First-principles data

With PET-OMAD-S (machine-learned potential), we obtain for orthorhombic Pt3 Se1 (space group Cmcm) (at 12 GPa) a V/N of 15.2 Å^3/atom.